formula & case & theory & remark & quadrupole coupling C_Q of ¹⁷O [MHz] & field-gradient asymmetry η \\
\hline
InGaZnO$_{4}$ quenched into the amorphous state at 270 K ps⁻¹ & O atom (neighbours Zn at 1.93 Å (which has 3 O), Zn at 2.02 Å (4 O), In at 2.10 Å (5 O), In at 2.25 Å (6 O); 2.25 Å from the defect) at an O vacancy (charge +2; the missing O was bonded to 1 In and 3 Zn; nearest metals Zn at 1.9 Å, Zn at 2.1 Å, In at 2.6 Å, Zn at 2.9 Å and Ga at 3.3 Å) & HSE06 on r²SCAN geometries & such values missed their lab check; a learned potential made the glass; includes a lasting rearrangement of the glass & 2.81 & 0.60 \\